DFT results

LiBaNiF₆ (lithium barium nickel fluoride) (Cc)
functional: r2SCAN+U
nickel site moment: 0.91 μB

Ag₆HfF₁₂ (silver hafnium fluoride) (R3̄)
functional: r2SCAN
silver site moment: 0.22 μB